First-principles data

Within r2SCAN, Nb3Te4 (niobium telluride) (P63/m, no. 176) is found to have a mean density of states in a window of roughly ±0.4 eV centred on E_F of 0.409 states/eV per atom.

A Va_La^0 center in LaCu2O4 (lanthanum copper oxide) (I41/a, no. 88) (28-atom host supercell, chemical potentials taken from the elemental phases) was studied in r2SCAN+D4 (remark: doubtful: it includes the strain energy of another functional's geometry), where its energy of formation equals 11.39 eV.

An atomically thin sheet of BaPb2C2O6F2 (R-3m, no. 166) (3-layer-thick film) was studied in r2SCAN+rVV10, where its mean nearest-neighbour distance equals 1.685 Å, its distance between the outermost atomic planes equals 21.03 Å and its mean layer spacing equals 7.763 Å.

Nb2WMo8 intermetallic (C2/m, no. 12) was studied in PET-MAD-S 1.6 (machine-learned potential), where its atomic volume equals 16.2 Å3/atom.

Within HSE06, a Ni_Cu center (site 3 of 3) in Cu3Ga3Se2Te4 (C2, no. 5) (with 8.33% nickel) is found to have a cell length a of 35.55 Å, a lattice parameter b of 5.953 Å, a lattice parameter c of 5.919 Å, a doped-site bond distance d_avg, averaged over the 4 nearest neighbours of 2.547 Å and a volumetric strain based on volume per atom of -0.025 %.

Within PBEsol, the (1 0 0) facet of Pd3Te2 (palladium telluride) (Cmcm, no. 63) (7.8 Å thin film) is found to have a vacuum work function of 4.70 eV.

Within optB86b-vdW, the (110) surface of LiBi (P4/mmm) (7.1 Å film) (remark: doubtful) is found to have a vacuum work function of 4.37 eV.

Ga2AlN2As (Imm2, no. 44) was studied in HSE06, where its mean density of states in a window of roughly ±0.2 eV centred on E_F equals 0.039 states/eV per atom.

Within PBEsol, a H_i^0 center in CeZn5 intermetallic (P6/mmm, no. 191) (Ce-rich environment, 36 atoms per supercell) is found to have an energy of formation of -0.22 eV.

Within MACE-MPA-0 (machine-learned potential), a La_Sr center in Sr2CuO3 (distrontium copper trioxide) (Immm, no. 71) (site fraction 1/10) is found to have an energy of substitution of -1.95 eV.

Within HSE12, a (110) slab of Fe4IrAl5 intermetallic (~8 Å thick, outermost Al replaced by In) is found to have a mean density of states in a window of roughly ±0.2 eV centred on E_F of 0.183 states/eV per atom, a spin polarisation in the vicinity of the Fermi level of 36.08 % and a largest atomic spin magnetic moment of 3.081 Bohr magnetons.

ordered Mg0.25Zn0.75O (1 0 0) (I4/mmm, no. 139) (10.6 Å thin film) was studied in HISS (remark: doubtful: it includes the strain energy of another functional's geometry), where its surface energy γ equals 0.86 J/m².